Calculations on the (110) surface of CaMgAu2 in P4/mmm (7.2 Å film) with DFT (r2SCAN) yield a vacuum work function of 3.28 eV.

With vdW-DF3-opt2, we obtain for the (100) surface of BaCaZn in I4mm (13.5 Å film) a vacuum work function of 2.97 eV.

Calculations on In3AsS2(001) in Immm (11.9 Å slab) with DFT (r2SCAN) (remark: doubtful) yield a vacuum work function of 4.56 eV.

Calculations on L12 Ni3Ge(311) (4.3 Å slab) with hybrid DFT (HSE06) yield a vacuum work function of 4.71 eV.

Calculations on YScAs(100) in P4/nmm (4.1 Å slab) with DFT (r2SCAN) yield a vacuum work function of 3.38 eV.

Calculations on LaYPS(11-20) in R3m (8.1 Å slab) with DFT (PBEsol) yield a vacuum work function of 3.00 eV.

With DFT-LDA, we obtain for MnRu2As(110) in Fm-3m (8.4 Å slab) a vacuum work function of 4.90 eV.

Calculations on a (110) surface slab of CaLaCuGa (~10 Å thick, outermost Ca replaced by Sr) with vdW-DF yield a vacuum work function of 1.81 eV.